{"compound": "tantalum disilicide", "space_group": "P6222, hexagonal", "system": "one excess Ge atom, Si-site kick-out, with the displaced Si kept in the cell", "method": "r²SCAN", "Ge magnetic moment [Bohr magnetons]": 0, "Ω_rel [Å^3]": 20.2, "d_min(Ge-Si) [Å]": 2.47, "d_min(Ge-Ta) [Å]": 2.60}